Calculated properties

At the DFT-HSE06 level, I2 Te2 U1 (space group C2/m, no. 12) shows a calculated minimum vertical gap between the valence and conduction bands of 1.54 eV. According to DFT-HSE06, Sr$_{2}$Ag(BO$_{3}$)$_{2}$ (space group C2/m) has a calculated minimum vertical gap between the valence and conduction bands of 2.09 eV.